Simulation summary

Q: What does HSE06 hybrid DFT give for BaSrAuN in Cmcm?
A: The computed least direct gap is 0.09 eV.